DFT results

r²SCAN predicts that Ag2Te (space group P4/nmm) has a Fermi-level density of states g(E$_{F}$) in the presence of SOC of 0.07 per eV per atom.
r²SCAN gives V$_{3}$WMo$_{4}$ (space group P4/mmm) a Fermi-level density of states g(E$_{F}$) in the presence of SOC of 0.53 per eV per atom.
r²SCAN gives Ta$_{3}$NbAu (space group P$\bar{1}$) a Fermi-level density of states g(E$_{F}$) in the presence of SOC of 0.89 per eV per atom.
r²SCAN gives Lu$_{5}$Sn$_{3}$O (space group P6$_{3}$/mcm) a Fermi-level density of states g(E$_{F}$) in the presence of SOC of 0.31 per eV per atom.
r2SCAN+rVV10 predicts that KPu$_{2}$Br$_{8}$ (space group P$\bar{1}$) has a Fermi-level density of states g(E$_{F}$) in the presence of SOC of 0.76 per eV per atom.
r2SCAN+rVV10 gives Ni$_{5}$PdTe$_{12}$ (space group C2/m) a Fermi-level density of states g(E$_{F}$) in the presence of SOC of 0.46 per eV per atom.
r²SCAN gives ZnMnSnS$_{4}$ (space group Imma) a Fermi-level density of states g(E$_{F}$) in the presence of SOC of 0.06 per eV per atom.
r²SCAN gives Ti$_{4}$AsTe$_{5}$ (space group C2/m) a Fermi-level density of states g(E$_{F}$) in the presence of SOC of 0.45 per eV per atom.